Calculated properties

With r2SCAN+rVV10, we obtain for LaRu2(100) (Fd-3m) on a TiAl(001) (P4/mmm) substrate a work of separation of 4.67 J m⁻², a shortest interfacial contact distance of 2.46 Å and a contact potential of -0.95 eV.